{"formula": "lithium niobium silver oxide (LiNb₂AgO₆)", "sg": "R32", "case": "same cell size and shape as LiOs₂AgO₆", "xc": "DFT-PBEsol", "calculated Eg [eV]": 1.39}
{"formula": "palladium selenide (PdSe)", "sg": "P4₂/m", "case": "uniaxial [110] strain of -2.4%", "experiment": "unstrained PdSe (P42/m): band gap 0.2 eV (thermal gap)", "xc": "RPBE", "calculated Eg [eV]": 0.00}
{"formula": "lithium copper antimonide (Li₂CuSb)", "sg": "F4̄3m", "xc": "DFT-PBE", "calculated Eg [eV]": 0.46}
{"formula": "indium gallium aluminum oxide (InGaAl₂O₆)", "sg": "R3", "case": "under biaxial strain of +2% in the (0001) plane", "xc": "DFT (r2SCAN)", "calculated Eg [eV]": 3.27}
{"formula": "Ge₃SnTe₄", "sg": "Pm", "xc": "vdW-DF", "calculated Eg [eV]": 0.15}
{"formula": "GeSi₃", "sg": "P4̄m2", "xc": "DFT (r2SCAN)", "calculated Eg [eV]": 0.56}
{"formula": "paraelectric LiNbO₃", "experiment": "LiNbO3 (trigonal, R3c): band gap 4.0 eV", "xc": "GLLB-SC", "calculated Eg [eV]": 4.82}
{"formula": "tantalum niobium nitride (Ta₂NbN₃)", "sg": "P6̄", "case": "under biaxial strain of +1% in the (101̄0) plane", "xc": "DFT (LDA)", "calculated Eg [eV]": 0.00}
{"formula": "HfNbWC3", "sg": "P3m1", "xc": "DFT-PBEsol", "calculated Eg [eV]": 0.00}
{"formula": "MnCuZnAl", "sg": "P4mm", "xc": "DFT (r2SCAN)", "calculated Eg [eV]": 0.00}
{"formula": "GeN₂OTi", "sg": "Cc", "case": "[001]–[100] shear strain: +1.5%", "xc": "GW (G₀W₀@PBE)", "calculated Eg [eV]": 4.35}
{"formula": "Ga4P3As", "sg": "Amm2", "case": "+1.5% uniaxial strain along [100]", "experiment": "GaP0.75As0.25 (alloy, F-43m): band gap 2.12 eV (300 K, indirect, single-crystal epitaxial film, optical measurement)", "xc": "HSE06@PBE", "calculated Eg [eV]": 2.01}
{"formula": "molybdenum chromium telluride (MoCrTe₆)", "sg": "Fm3̄m", "xc": "DFT-PBE", "calculated Eg [eV]": 0.00}
{"formula": "Lu-Ni compound LuNi₅", "sg": "P6/mmm", "case": "under biaxial strain of +2.4% in the (112̄0) plane", "xc": "DFT-PBEsol", "calculated Eg [eV]": 0.00}
{"formula": "Al₇As₂P₃Sb₂", "sg": "R3m", "case": "under biaxial strain of -1.5% in the (0001) plane", "xc": "B3LYP", "calculated Eg [eV]": 1.41}
{"formula": "gallium phosphide (GaP)", "sg": "R3̄m", "experiment": "GaP (F-43m): band gap 2.26 eV (approximate)", "xc": "HSE06@PBE", "calculated Eg [eV]": 1.47}